{"formula": "Sn4Ir2Ba3", "sg": "C2/m, No. 12", "xc": "DFT-r2SCAN", "mean Bader basin volume (Ba) [Å³]": 29.0, "mean Bader basin volume (Ir) [Å³]": 27.6, "mean Bader basin volume (Sn) [Å³]": 32.4}
{"formula": "Hf3O3N2", "sg": "Cm, No. 8", "xc": "DFT-r2SCAN", "mean Bader basin volume (Hf) [Å³]": 10.7, "mean Bader basin volume (O) [Å³]": 15.7, "mean Bader basin volume (N) [Å³]": 16.0}
{"formula": "AlOsFeTa", "sg": "F-43m, No. 216", "xc": "DFT-r2SCAN", "mean Bader basin volume (Ta) [Å³]": 12.4, "mean Bader basin volume (Fe) [Å³]": 13.6, "mean Bader basin volume (Os) [Å³]": 24.3, "mean Bader basin volume (Al) [Å³]": 5.1}
{"formula": "ReCsH2Br8", "sg": "C2/m, No. 12", "xc": "r2SCAN+rVV10", "mean Bader basin volume (Cs) [Å³]": 38.3, "mean Bader basin volume (Re) [Å³]": 14.2, "mean Bader basin volume (H) [Å³]": 4.5, "mean Bader basin volume (Br) [Å³]": 35.4}
{"formula": "CsS2", "sg": "I-42d, No. 122", "xc": "r2SCAN+rVV10", "mean Bader basin volume (Cs) [Å³]": 39.3, "mean Bader basin volume (S) [Å³]": 32.6}
{"formula": "Ni2MgCa2", "sg": "C2/c, No. 15", "xc": "DFT-r2SCAN", "mean Bader basin volume (Ca) [Å³]": 15.3, "mean Bader basin volume (Mg) [Å³]": 12.1, "mean Bader basin volume (Ni) [Å³]": 31.3}
{"formula": "GaPt2Ca2Ge3", "sg": "Cm, No. 8", "xc": "DFT-r2SCAN", "mean Bader basin volume (Ca) [Å³]": 13.1, "mean Bader basin volume (Pt) [Å³]": 24.3, "mean Bader basin volume (Ga) [Å³]": 17.7, "mean Bader basin volume (Ge) [Å³]": 19.8}
{"formula": "C16H14FeN6S4", "sg": "P-1, No. 2", "xc": "r2SCAN+rVV10", "mean Bader basin volume (Fe) [Å³]": 9.9, "mean Bader basin volume (C) [Å³]": 10.6, "mean Bader basin volume (N) [Å³]": 16.5, "mean Bader basin volume (H) [Å³]": 5.5, "mean Bader basin volume (S) [Å³]": 30.8}
{"formula": "Cs4PoSe", "sg": "P4/mmm, No. 123", "xc": "r2SCAN+rVV10", "mean Bader basin volume (Cs) [Å³]": 43.0, "mean Bader basin volume (Po) [Å³]": 69.8, "mean Bader basin volume (Se) [Å³]": 53.1}
{"formula": "NiAc2O4", "sg": "I4/mmm, No. 139", "xc": "r2SCAN+U", "mean Bader basin volume (Ni) [Å³]": 8.2, "mean Bader basin volume (Ac) [Å³]": 20.8, "mean Bader basin volume (O) [Å³]": 13.1}
{"formula": "BaTe3S6", "sg": "Cmc21, No. 36", "xc": "r2SCAN+rVV10", "mean Bader basin volume (Ba) [Å³]": 27.1, "mean Bader basin volume (Te) [Å³]": 23.4, "mean Bader basin volume (S) [Å³]": 29.0}
{"formula": "SrSeO3", "sg": "P21/m, No. 11", "xc": "DFT-r2SCAN", "mean Bader basin volume (Sr) [Å³]": 17.0, "mean Bader basin volume (Se) [Å³]": 13.6, "mean Bader basin volume (O) [Å³]": 15.3}
{"formula": "Li3CuNp2Se6", "sg": "C2/m", "xc": "DFT-r2SCAN", "mean Bader basin volume (Li) [Å³]": 4.0, "mean Bader basin volume (Cu) [Å³]": 14.3, "mean Bader basin volume (Np) [Å³]": 19.9, "mean Bader basin volume (Se) [Å³]": 33.4}
{"formula": "RhFe2Cl8", "sg": "Cm, No. 8", "xc": "r2SCAN+U+rVV10", "mean Bader basin volume (Fe) [Å³]": 12.0, "mean Bader basin volume (Rh) [Å³]": 13.2, "mean Bader basin volume (Cl) [Å³]": 29.2}
{"formula": "hexagonal BiNa3", "sg": "P63/mmc, No. 194", "xc": "r2SCAN+rVV10", "mean Bader basin volume (Na) [Å³]": 12.4, "mean Bader basin volume (Bi) [Å³]": 83.9}
{"formula": "Au4Y3La3", "sg": "Amm2, No. 38", "xc": "DFT-r2SCAN", "mean Bader basin volume (La) [Å³]": 24.4, "mean Bader basin volume (Y) [Å³]": 22.5, "mean Bader basin volume (Au) [Å³]": 33.6}
{"formula": "Nb6NaO15F", "sg": "Amm2, No. 38", "xc": "DFT-r2SCAN", "mean Bader basin volume (Na) [Å³]": 9.1, "mean Bader basin volume (Nb) [Å³]": 9.1, "mean Bader basin volume (O) [Å³]": 14.6, "mean Bader basin volume (F) [Å³]": 11.9}
{"formula": "C6H10F6N2Si", "sg": "P2/c, No. 13", "xc": "r2SCAN+rVV10", "mean Bader basin volume (N) [Å³]": 11.9, "mean Bader basin volume (H) [Å³]": 3.7, "mean Bader basin volume (Si) [Å³]": 2.3, "mean Bader basin volume (C) [Å³]": 10.8, "mean Bader basin volume (F) [Å³]": 14.2}
{"formula": "C12H16O3S", "sg": "P21, No. 4", "xc": "r2SCAN+rVV10", "mean Bader basin volume (C) [Å³]": 9.4, "mean Bader basin volume (H) [Å³]": 6.4, "mean Bader basin volume (O) [Å³]": 14.8, "mean Bader basin volume (S) [Å³]": 17.2}
{"formula": "BaSi(BO3)2", "sg": "R-3", "xc": "DFT-r2SCAN", "mean Bader basin volume (Ba) [Å³]": 23.4, "mean Bader basin volume (Si) [Å³]": 2.5, "mean Bader basin volume (B) [Å³]": 1.6, "mean Bader basin volume (O) [Å³]": 13.5}
{"formula": "Sn4ZnRb3", "sg": "Pmmn, No. 59", "xc": "DFT-r2SCAN", "mean Bader basin volume (Rb) [Å³]": 32.9, "mean Bader basin volume (Zn) [Å³]": 24.6, "mean Bader basin volume (Sn) [Å³]": 46.8}
{"formula": "Sc6SbO12", "sg": "R-3, No. 148", "xc": "DFT-r2SCAN", "mean Bader basin volume (Sc) [Å³]": 8.4, "mean Bader basin volume (Sb) [Å³]": 8.8, "mean Bader basin volume (O) [Å³]": 13.1}
{"formula": "V2IrPd3", "sg": "Pmm2", "xc": "DFT-r2SCAN", "mean Bader basin volume (V) [Å³]": 9.8, "mean Bader basin volume (Ir) [Å³]": 17.7, "mean Bader basin volume (Pd) [Å³]": 16.0}
{"formula": "C15H17N3OS", "sg": "P-1, No. 2", "xc": "r2SCAN+rVV10", "mean Bader basin volume (C) [Å³]": 9.3, "mean Bader basin volume (H) [Å³]": 6.7, "mean Bader basin volume (O) [Å³]": 15.0, "mean Bader basin volume (N) [Å³]": 13.5, "mean Bader basin volume (S) [Å³]": 25.9}
{"formula": "AlSb3Se6", "sg": "P21/m, No. 11", "xc": "r2SCAN+rVV10", "mean Bader basin volume (Al) [Å³]": 7.3, "mean Bader basin volume (Sb) [Å³]": 23.5, "mean Bader basin volume (Se) [Å³]": 33.3}
{"formula": "Hf4CNS2", "sg": "P-3m1, No. 164", "xc": "DFT-r2SCAN", "mean Bader basin volume (Hf) [Å³]": 12.4, "mean Bader basin volume (C) [Å³]": 14.2, "mean Bader basin volume (N) [Å³]": 12.3, "mean Bader basin volume (S) [Å³]": 20.4}
{"formula": "BaNi2F6", "sg": "P-31m", "xc": "r2SCAN+U", "mean Bader basin volume (Ba) [Å³]": 26.0, "mean Bader basin volume (Ni) [Å³]": 8.8, "mean Bader basin volume (F) [Å³]": 15.2}
{"formula": "Rb2IF7", "sg": "C2/c", "xc": "DFT-r2SCAN", "mean Bader basin volume (Rb) [Å³]": 26.2, "mean Bader basin volume (I) [Å³]": 11.4, "mean Bader basin volume (F) [Å³]": 15.2}
{"formula": "PbB4S7", "sg": "Pmn21", "xc": "DFT-r2SCAN", "mean Bader basin volume (Pb) [Å³]": 24.2, "mean Bader basin volume (B) [Å³]": 3.8, "mean Bader basin volume (S) [Å³]": 22.4}
{"formula": "VBO4", "sg": "I-4, No. 82", "xc": "DFT-r2SCAN", "mean Bader basin volume (V) [Å³]": 7.7, "mean Bader basin volume (B) [Å³]": 1.1, "mean Bader basin volume (O) [Å³]": 17.2}
{"formula": "PtZn5", "sg": "C2/m", "xc": "DFT-r2SCAN", "mean Bader basin volume (Pt) [Å³]": 20.4, "mean Bader basin volume (Zn) [Å³]": 12.7}
{"formula": "Ni5As", "sg": "Cmmm, No. 65", "xc": "DFT-r2SCAN", "mean Bader basin volume (Ni) [Å³]": 10.4, "mean Bader basin volume (As) [Å³]": 13.8}